Computed values

We ran r²SCAN-D4/SMD//B3LYP-D4 on the aqueous cleavage of the Si-O bond of SiF2-O in the ring SiF2O(SiH2O)2 (a cluster model of strained SiO2) by water (helped by H3PO4) (3 further explicit waters, etchant at 1 mol/L, associative path) (remark: this method missed its lab check) and found that its Gibbs energy of the second intermediate relative to the separated reactants (adduct, 25 °C) is 23.9 kJ/mol and its Gibbs energy of the third transition state relative to the separated reactants (Si-O breaks and H transfer, 25 °C) is 23.3 kJ/mol.
We ran B3LYP-D4/C-PCM on the first intermediate in the aqueous cleavage of the Si-Ge bond of Si(GeH3)(OH)F-GeH3 (a cluster model of SiGe) by water (3 further explicit waters, in pure water, associative path; at this point: adduct) and found that its Si-Ge distance (bond to the leaving group) is 2.404 Å.
We ran HSE06 ΔSCF on r²SCAN+rVV10 geometries on a surface O atom (bonded to H and Hf, and to Si of the adsorbate; donating an H bond to O; 0.1 Å below the adsorbate-free surface's top heavy atom) beside intact adsorbed SiBr4 on hydroxylated (1̄11) face of monoclinic-phase HfO₂ bearing 2.3 terminal and 2.3 bridging OH groups per square nanometer (coverage = 0.76/nm2) (remark: its lab check passed, but had no case like this; partly dissociated, with a bond stretched by over 18%; at best metastable, as a reacted form is lower) and found that its core-level O 1s binding energy (from the vacuum level of the adsorbate-free surface, calibrated to one measured line) is 537.09 eV and its core-level O 1s binding-energy shift (relative to the substrate's own line) is 1.90 eV.
We ran PBEsol ΔSCF on r²SCAN+rVV10 geometries on a Si atom (bonded to H and 3 Cl, and to N of the surface) of intact adsorbed SiHCl3 on pristine (0001) facet of β-phase Si₃N₄ (coverage = 0.67/nm2) (remark: its lab check passed, but had no case like this; the surface is metastable, as it has a lower form; at best metastable, as a reacted form is lower; less sure, as electrons probably drifted into a level that the hole pulls down) and found that its core-level Si 2p3/2 binding energy (from the vacuum level of the adsorbate-free surface, calibrated to one measured line) is 109.15 eV and its core-level Si 2p3/2 binding-energy shift (relative to the substrate's own line) is 2.42 eV.